DFT results

crystal  symmetry  system  theory  remark  result  measured
Sb4SeTe5  P1  neutral tellurium antisite on the antimony site (site 3 of 4), 30-atom cell, chemical potentials of the pure elements  SevenNet-l3i5 (machine-learned potential)  -  formation energy 0.6 eV  -
SiGe5  I-4m2  -  DFT (r2SCAN)  -  a-axis lattice constant 3.986 Å; unit-cell edge length c 16.85 Å; ρ_calc 4.855 g/cc; mean NN distance 2.431 Å; minimum pair distance r_min (H atoms omitted) 2.414 Å  -
Al4PAs2Sb  R3m  Ge substituting for Sb, 1 in 4  hybrid DFT (HSE06)  -  calculated widest DOS gap near the Fermi level EF 0.684 eV; calculated gap between the highest occupied and lowest unoccupied levels 0.000 eV  -
sodium telluride (Na2Te)  Fm-3m  (110) slab, 10.2 Å slab  DFT (LDA)  -  ionization energy 4.7 eV  -
Mg2CdZn2Te5 (magnesium cadmium zinc telluride)  Imm2  (010) slab, 4.4 Å slab  DFT (LDA)  -  ionization energy 5.8 eV  -
lanthanum nickel carbide (LaNiC2)  Amm2  (010) slab, 6.9 Å slab  DFT (PBE)  -  vacuum work function 3.4 eV  -
Bi8TeSe3  P3m1  Sb substituting for Bi (site 6 of 8), 1 in 32  PET-OMat-S (machine-learned potential)  doubtful: it includes the strain energy of another functional's geometry  substitution energy -0.1 eV  -
YLaSiGeO7  P1  -  DFT (PBE)  doubtful  harmonic average of the effective mass of holes over crystal directions 2.859 m_e  -
Ga2TeSe  R3m  sheet, 1 layer  PET-OMat-S+D3(BJ) (machine-learned potential)  -  cleaving energy 0.3 J/m^2  -
AuCoAs2 (gold cobalt arsenide)  P-3m1  (11-20) slab, 7.7 Å slab  DFT (PBEsol)  -  vacuum work function 5.0 eV  -
GaAlAsP  I2_12_12_1  -  DFT (PBEsol)  -  average volume per atom 21 Å³ per atom  -
(0001)-oriented 4H hexagonal silver surface  -  7.3 Å slab  DFT (r2SCAN)  -  vacuum work function 4.4 eV  Ag (Fm-3m): work function 4.6 eV (approximate)
zinc-blende gallium bismuthide  -  -  DFT (r2SCAN)  -  DOS within ~0.2 eV of EF 0.063 states/eV per atom  -
Ru-Pb compound RuPb2  P4_2/mnm  (100) slab, 16.8 Å slab  r2SCAN+SOC  doubtful: it includes the strain energy of another functional's geometry  surface formation energy 1.0 J/m^2  -
rutile VO2  P42/mnm  (001) surface, 5.6 Å film  DFT (PBEsol)  -  vacuum work function 4.9 eV  VO2 (P21/c): work function 4.81 eV
(0001)-oriented alpha-quartz germanium dioxide surface  P3_121  7.6 Å slab  HSE06@PBE  -  calculated Eg^dir 4.607 eV  bulk GeO2 (hexagonal, quartz type, P3121): band gap 6.6 eV
W2MoS5Se  Cm  two-dimensional structure, 1L  PET-OMat-S+D3(BJ) (machine-learned potential)  -  ΔHf -0.8 eV atom⁻¹  -
PbGe (lead germanide)  F-43m  (110) slab, 13.7 Å slab  DFT (LDA)  doubtful: it includes the strain energy of another functional's geometry  surface formation energy 0.7 J/m^2  -
barium titanium sulfide (BaTiS3)  Pm-3m  -  hybrid DFT (HSE06)  -  calculated band gap Eg 0.4 eV  BaTiS3 (hexagonal, P63cm): band gap 0.3 eV (approximate value)
(100)-oriented Mg3SSeTe surface  Imm2  6.4 Å slab  hybrid DFT (HSE06)  -  calculated band gap Eg 3.0 eV  -
Mn-Co-Ni compound Mn2CoNi  P4/mmm  (110) slab, 4.0 Å slab  DFT (PBEsol)  -  vacuum work function 4.7 eV  -
KBe2BO3F2  R32  neutral beryllium vacancy, periodic cell with 36 atoms  DFT (r2SCAN)  -  net spin magnetisation per cell 2 Bohr magnetons; maximum local spin moment 0.417 Bohr magnetons  -
MgO  Fm-3m  neutral Li interstitial, 54-atom cell  DFT (PBE)  -  calculated widest DOS gap near the Fermi level EF 4.496 eV; calculated gap between the highest occupied and lowest unoccupied levels 0.000 eV  undoped MgO (Fm-3m): band gap 7.8 eV (direct)
CdI2-type magnesium iodide  -  two-dimensional structure, 3L  rev-vdW-DF2  -  ionization energy 6.5 eV  -